When the Cl_Cu-H_i pair in Cu (Fm$\bar{3}$m, #225) (supercell: 108 sites, separation: 2.46 Å, shared host neighbors: none, Cu neighbors of H: 5) is calculated with r²SCAN, the shortest H-Cu distance is 1.67 Å.